Calculated properties

Crystal; Space group; System; Theory; Work function [eV]
tetragonal ScRu2Ga2(1 0 0) surface; P4/mbm, no. 127; film thickness 10.6 Å; DFT (PBEsol); 4.6